First-principles data

[WC] ordered In0.5Al0.5N in #156, neutral indium-site vacancy (VIn) (site 3 of 3), 36 atoms/cell (remark: doubtful: the moment doesn't fit the electron count, so bands are partly filled on this k-mesh): computed widest DOS gap near the Fermi level EF = 0.206 eV, computed E_LUMO − E_HOMO = 0.000 eV [measured: In0.5Al0.5N (alloy, wurtzite, P63mc): optical gap 2.56 eV (film, sputtered on sapphire, degenerate n-type 10^20-10^21 cm-3, Burstein-Moss shifted)]
[SevenNet-l3i5 (machine-learned potential)] beta-Ge3N4 in P63/m: cell volume per atom = 12.7 A^3/atom
[DFT (PBEsol)] ordered K0.25Rb0.75H in #221: incompressibility = 13 GPa
[optB88-vdW] InAl3C3 in #187, nitrogen incorporated on the carbon sublattice (NC) (5-fold site), with 16.7% nitrogen: average DOS within approximately ±0.4 eV of the Fermi level = 0.204 states/eV per atom